Calculated properties

Calculations on Al1 Re2 V3 [P4/mmm] with r2SCAN meta-GGA yield a density of states within about 0.2 eV of the Fermi level of 0.569 states/eV per atom, a spin polarisation near the Fermi level of 61.28 % and a largest spin moment on one atom of 1.015 μB. With DFT-LDA, we obtain for Co1 Ge1 Y1 [P6₃/mmc] a density of states within about 0.2 eV of the Fermi level of 0.874 states/eV per atom. With DFT (PBEsol), we obtain for C4 Mo1 Nb2 Ta1 [Cm] a density of states within about 0.2 eV of the Fermi level of 0.317 states/eV per atom, a shear modulus (Hill average) of 212.1 GPa, a Young's modulus (Hill average) of 523.6 GPa, a Poisson's ratio (Hill average) of 0.234, a longitudinal speed of sound in a polycrystal of 7.888 km/s and a transverse speed of sound in a polycrystal of 4.646 km/s. With HSE06 hybrid DFT, we obtain for MnPt6Ni [P4/mmm] a density of states within about 0.2 eV of the Fermi level of 0.563 states/eV per atom, a spin polarisation near the Fermi level of 4.68 % and a largest spin moment on one atom of 4.291 μB.